rev-vdW-DF2//r²SCAN+rVV10 gives the reaction O-H* + Hf(NMe2)4 → O-Hf(NMe2)3* + HNMe2 (Hf(NMe2)4 = tetrakis(dimethylamido)hafnium) at a full inhibitor layer of 2,2,6,6-tetramethyl-3,5-heptanedione (enol) (bound by Hthd + OH* → C11H19O2* + H2O; 1.4 per nm²) on amorphous SiO2 with 4.1 OH per nm² (1.45 nm² cell) (remark: not checked against measurements; from a constrained structure, not a true saddle; one patch of a glass that a learned potential made; the reference layer relaxed to a lower form; the slab has a lower form) an apparent activation energy relative to the separated reactants of 0.53 eV and an activation energy from the adsorbed state of 1.30 eV.

r²SCAN+rVV10 predicts that the reaction C2H3O2* + H2O → AcOH + OH* at a full inhibitor layer of acetic acid (bound by AcOH → C2H3O2* + ½ H2; 7.6 per nm²) on bare Ru(0001) (1.57 nm² cell) (remark: this method missed its lab check on layers' densities and losses) has an apparent activation energy relative to the separated reactants of 0.61 eV, a reaction energy from the separated reactants to the adsorbed products of 0.48 eV, a ΔE$_{r}$ for non-interacting reactants going to non-interacting products of 1.57 eV and a reaction energy for desorption of the gaseous product of 1.09 eV.

r²SCAN+rVV10 gives the reaction H2 → H* + H* on clean (110) surface of tungsten (1.13 nm² cell) (remark: this method missed its lab check on barriers) an apparent activation energy relative to the separated reactants of -0.55 eV.

HSE06-D3(BJ)//r²SCAN+rVV10 predicts that the reaction MoCl5 → MoCl4* + Cl* at a full inhibitor layer of CF3C2H4SH (bound by CF3C2H4SH + OH* → C3H4SF3* + H2O; 2.7 per nm²), less one molecule per cell, on amorphous Al$_{2}$O$_{3}$ film surface with an areal OH density of 7.2/nm² (1.11 nm² cell) (remark: not checked against measurements; from a constrained structure, not a true saddle; one patch of a glass that a learned potential made; the slab has a lower form) has an apparent activation energy relative to the separated reactants of -0.60 eV, an activation energy from the adsorbed state of 1.44 eV and a change in transition-state energy due to the inhibitor (inhibited − uninhibited, most favorable site on each) of 1.37 eV.

rev-vdW-DF2 on r²SCAN+rVV10 geometries gives the reaction Si-H + H2 → Si-H + H2 of one molecule with one Si-H bond in amorphous silicon nitride with 20 at.% incorporated H (SiN:H, simulated as Si$_{44}$N$_{62}$H$_{26}$) (mean over 3 typical bonds) (remark: barely checked against measurements; the glass is a bond-switching model; probably about 0.2 eV too low, to judge by coupled cluster on molecules; at some sites a higher saddle may lie on the way) an E$_{TS}$ (vs. free gas + empty glass) of 2.58 eV and a barrier height from the molecule's lowest-energy configuration adjacent to the bond of 2.40 eV.

r²SCAN+rVV10 gives the reaction O-H* + Hf(NEtMe)4 → O-Hf(NEtMe)3* + HNEtMe (Hf(NEtMe)4 = tetrakis(ethylmethylamido)hafnium) at a full inhibitor layer of bis(dimethylamino)dimethylsilane (bound by SiMe2(NMe2)2 + H* → SiC4H12N* + C2H7N; 1.7 per nm²) on amorphous HfO$_{2}$ film surface with an areal OH density of 6.7/nm² (1.19 nm² cell) (remark: not checked against measurements; a surface atom is drawn up, over an unknown barrier; an unconfirmed saddle; one patch of a glass that a learned potential made) an apparent activation energy relative to the separated reactants of 0.76 eV, an activation energy from the adsorbed state of 1.78 eV and a change in transition-state energy due to the inhibitor (inhibited − uninhibited, most favorable site on each) of 2.92 eV.

r²SCAN+rVV10 predicts that the reaction [C5H9O2]* + MoO2Cl2 → Cl* + [C5H9O2]MoO2Cl* at a full inhibitor layer of pivalic acid (bound by tBuCOOH → C5H9O2* + ½ H2; 3.9 per nm²) on clean TiN(100) (1.78 nm² cell) (remark: not checked against measurements; from a constrained structure, not a true saddle; its electronic state is in doubt; the reference layer relaxed to a lower form) has an apparent activation energy relative to the separated reactants of 2.45 eV.

r²SCAN+rVV10 predicts that the reaction O-[C3H9Si]* + MoCl5 → O-MoCl4* + [C3H9Si]Cl at a full inhibitor layer of (dimethylamino)trimethylsilane (bound by SiMe3(NMe2) + H* → SiC3H9* + C2H7N; 2.7 per nm²), less one molecule per cell, on a-WO$_{3}$ surface (4.1 OH nm⁻²) representing the native oxide of tungsten (1.46 nm² cell) (remark: not checked against measurements; an unconfirmed saddle; one patch of a glass that a learned potential made) has an apparent activation energy relative to the separated reactants of 1.72 eV and an activation energy from the adsorbed state of 2.60 eV.

PBE0-D3(BJ) on r²SCAN+rVV10 geometries predicts that the reaction P=O + HF → P(F)-OH of one molecule with one P=O bond in phosphorus-doped oxide (PSG) with 1 P per 8 Si (Si$_{32}$P$_{4}$O$_{74}$ cell) (at one 1.46 Å bond picked for a low transition state, with the attacked P bonded to 4 O, and the double bond's O to 1 P) (remark: barely checked against measurements; the glass is a bond-switching model; other bonds change too; probably about 0.2 eV too low, to judge by coupled cluster on molecules; the highest of 2 saddles) has an E$_{TS}$ (vs. free gas + empty glass) of 0.18 eV and a barrier height from the molecule's lowest-energy configuration adjacent to the bond of 0.66 eV.

HSE06-D3(BJ)//r²SCAN+rVV10 predicts that the reaction [C2F3O2]* + MoCl5 → Cl* + [C2F3O2]MoCl4 at a full inhibitor layer of CF3COOH (bound by CF3COOH + NH2* → C2O2F3* + NH3; 3.4 per nm²), less one molecule per cell, on amorphous Si$_{3}$N$_{4}$ surface with 4.3 NH$_{2}$ nm⁻² and 4.3 NH nm⁻² (1.16 nm² cell) (remark: not checked against measurements; its edge-sharing tetrahedra may be unusually reactive; one patch of a glass that a learned potential made; the slab has a lower form) has an apparent activation energy relative to the separated reactants of 1.49 eV, an activation energy from the adsorbed state of 2.64 eV, a reaction energy from the separated reactants to the adsorbed products of -0.30 eV and a ΔE$_{r}$ for non-interacting reactants going to non-interacting products of 0.30 eV.

optB88-vdW//r²SCAN+rVV10 predicts that the reaction Ru(EtCp)2 → C14H17Ru* + H* (by C-H scission; Ru(EtCp)2 = bis(ethylcyclopentadienyl)ruthenium) at a full inhibitor layer of butanethiol (bound by BuSH → C4H9S* + ½ H2; 5.9 per nm²), less one molecule per cell, on clean (110) surface of molybdenum (1.54 nm² cell) (remark: not checked against measurements; an unconfirmed saddle; the inhibitors move aside, over an unknown barrier) has an apparent activation energy relative to the separated reactants of 0.94 eV, an activation energy from the adsorbed state of 1.81 eV and a change in transition-state energy due to the inhibitor (inhibited − uninhibited, most favorable site on each) of 3.42 eV.

r²SCAN+rVV10 gives the reaction [C4H9S]* + Hf(NMe2)4 → NMe2* + [C4H9S]Hf(NMe2)3* (Hf(NMe2)4 = tetrakis(dimethylamido)hafnium) at a full inhibitor layer of diethyl sulfide (bound by Et2S → C4H9S* + ½ H2; 2.7 per nm²) on clean (111) surface of copper (1.48 nm² cell) (remark: not checked against measurements) an apparent activation energy relative to the separated reactants of 1.14 eV, an activation energy from the adsorbed state of 1.89 eV and a reaction energy from the separated reactants to the adsorbed products of 0.69 eV.